First-principles data

GGA-PBEsol run on SrCa4Mg, (110) film, about 8 Å thick (on the ordered crystal's own axes), with Ba for the outermost Ca finished: mean distance to the nearest neighbour = 3.645 Å, height between the outermost atoms = 6.514 Å, distance from a replaced site to the nearest atom of the rest of the film = 3.463 Å
r²SCAN run on Nb6RuIn (space group Pm-3), Au_Ru defect, 1 out of 4 finished: lattice constant a = 5.231 Å, mean distance from the doped site to its 12 nearest neighbours = 2.958 Å, change in volume per atom = 0.727 %
GGA-PBEsol run on GaAl3P2As2 (space group P3m1), (11-20) facet, 5.9 Å thick layer finished: calculated smallest direct gap = 1.014 eV
SevenNet-0+D3(BJ) (machine-learned potential) run on ordered Ba0.5Ca0.5F (space group R-3m) (remark: doubtful: it relaxed to a cell whose proportions differ from the given one's by over 8%) finished: volume = 26.4 Å³ per atom
GGA-PBEsol run on Cu2HgSiSTe3 (space group Cm), As_Te defect (site 1 of 2), 1 out of 12 finished: substitution energy = 0.47 eV
r²SCAN run on CrNi14Ga (space group P4/mmm), neutral V_Ni defect (site 2 of 5), supercell size: 32 atoms finished: mean outward shift of the defect site's first shell of neighbours = -0.022 Å, largest shift of a host atom = 0.035 Å
GGA-PBEsol run on α-boron, Be_B defect (6-fold site), 8.33% Be-doped (remark: doubtful: the moment doesn't fit the electron count, so bands are partly filled on this k-mesh) finished: net spin moment of the cell = 0.517 μB, largest spin moment on one atom = 0.051 μB
MACE-MPA-0 (machine-learned potential) run on KSeO4 (space group P-1) finished: elastic Debye temperature = 219.6 K